Computed values

At the DFT (PBEsol) level, LaSi2NbO8 in I-4m2 shows a lowest q = 0 optical phonon frequency ν_opt (minus sign if imaginary) of 82.33 cm⁻¹, an average high-frequency dielectric constant of 4.614, a direction-averaged n(0) of 2.148 and a signed birefringence (nε − nω) of 0.086. According to PET-OMat-S+D3(BJ) (machine-learned potential), NbSeSBr2 in P-1 has a lowest q = 0 optical phonon frequency ν_opt (minus sign if imaginary) of 69.51 cm⁻¹.